Sn2SiS4 in P21/c, +4.5% uniaxial strain along [010] / rev-vdW-DF2 / a 8.129 Å / b-axis length 8.620 Å / unit-cell edge length c 11.06 Å / calculated density 3.791 g/cc / ⟨d_NN⟩ 2.300 Å / minimum distance from Sn to its nearest neighbors 2.696 Å; vs experiment: unstrained Sn2SiS4 (monoclinic, P21/c): density 3.869 g/cm³ (X-ray density)
Hf2Zr in P-3m1, at 1 GPa / DFT-PBE / a 3.203 Å / unit-cell edge length c 15.25 Å / calculated density 10.98 g/cc / ⟨d_NN⟩ 3.131 Å / mean Zr-site bond distance (CN = 3) 3.148 Å
alpha-tin monoxide, (001) biaxial strain, ε = +1.2% / r2SCAN+D3(BJ) / a 3.846 Å / unit-cell edge length c 4.731 Å / calculated density 6.394 g/cc / ⟨d_NN⟩ 2.233 Å / minimum distance from Sn to its nearest neighbors 2.233 Å / distance from tin to the furthest atom in its first coordination sphere 2.233 Å; vs experiment: unstrained SnO (litharge type (B10), P4/nmm): a = 3.796 Å; unstrained SnO (tetragonal, P4/nmm): density 6.45 g/cm³ (298 K)
ordered Ba0.5Ca0.5Sb2 in Pm, monoclinic, (001) biaxial strain, ε = +0.8% / DFT-PBE / a 4.900 Å / b-axis length 4.408 Å / unit-cell edge length c 9.432 Å / calculated density 5.559 g/cc / ⟨d_NN⟩ 3.126 Å / minimum distance from Ca to its nearest neighbors 3.333 Å